- V₂CO(112̄0) slab [R3̄m, #166], film thickness 7.3 Å: SevenNet-l3i5 (machine-learned potential) surface energy σ 2.12 J/m²
- tin(IV) nitride (Sn₃N₄) [I4̄3d, #220]: optB88-vdW atomic volume 15.2 A^3/atom
- BaPbSr₂HF₇ [Pm, #6]: HSE03 (remark: doubtful: it includes the strain energy of another functional's geometry) enthalpy of mixing ΔH_mix from the Amm2 end members Sr₃BaHF₇ and Pb₃BaHF₇ -12.50 meV per atom
- NbTaO₅ [Pmc2₁, #26]: rSCAN (remark: doubtful: it includes the strain energy of another functional's geometry) enthalpy of formation -2.92 eV per atom